DFT results

CoRhAgCu (space group P1) / DFT-r2SCAN (remark: doubtful: it includes the strain energy of another functional's geometry) / energy of mixing from Co2AgCu and Rh2AgCu in the Cm structure: -49.21 meV/atom